DFT results

r2SCAN with spin–orbit coupling gives WMo2Se2S4 (No. 187) a spin-orbit-induced spin splitting in the valence band of 430 meV and a CB spin splitting of 3 meV.
DFT-r2SCAN gives MoAs2 (C2/m) a L* value of 74, a CIELAB red-green coordinate a* of 2, a color parameter b* of -3 and a chroma C* of 4.
DFT-r2SCAN predicts that Y6P3TeSe2 (No. 12) has a V/N of 24.3 A^3/atom.
DFT-r2SCAN predicts that the 119Sn Mössbauer spectrum of LaMgSn2 (No. 123) has a Sn isomer shift δ (vs. CaSnO3 or SnO2) of 2.29 mm/s, a Sn quadrupole splitting of 1.75 mm/s, a zz component of the Sn electric-field-gradient tensor in its principal axis system of 18.3 ×10²¹ V/m² and a Sn quadrupolar asymmetry parameter η_Q of 0.98.
DFT-r2SCAN gives Au4Sn3Bi (No. 65) a bismuth 6s occupation number per atom of 1.9, a normalized first moment of the occupied Bi 6s projected density of states about E_F of -11.02 eV, a bismuth 6p occupation number per atom of 3.2 and a normalized first moment of the occupied Bi 6p projected density of states about E_F of -3.24 eV.
DFT-r2SCAN gives SrSbO2I (No. 63) an average QTAIM charge of Sr of 1.62 e, an average QTAIM charge of Sb of 1.86 e, an average QTAIM charge of O of -1.36 e and an average QTAIM charge of I of -0.76 e.
DFT-r2SCAN predicts that Cu19Ge16 (P1) has a copper 3d occupation number per atom of 9.7, a normalized first moment of the occupied Cu 3d projected density of states about E_F of -3.78 eV, a germanium 4s occupation number per atom of 1.7, a normalized first moment of the occupied Ge 4s projected density of states about E_F of -8.49 eV, a germanium 4p occupation number per atom of 2.9 and a normalized first moment of the occupied Ge 4p projected density of states about E_F of -3.67 eV.
DFT-r2SCAN predicts that LuFe4B (No. 191) has a nearest-neighbour Fe–B distance of 2.09 Å, a distance between nearest iron atoms of 2.47 Å, a nearest-neighbour Lu–B distance of 2.89 Å and a nearest-neighbour Lu–Fe distance of 2.89 Å.